Simulation summary

compound  symmetry  theory  remark  E$_{form}$ [eV per atom]
ordered PbS$_{0.2}$Se$_{0.8}$  Immm  BLYP  -  -0.68
MgPtGa$_3$  I4mm  DFT-r2SCAN  -  -0.44
Al$_4$HfZr$_2$C$_6$  R-3m  DFT-PBEsol  -  -0.50
Sc$_2$CoIn  P4/mmm  N12  doubtful: it includes the strain energy of another functional's geometry  -0.40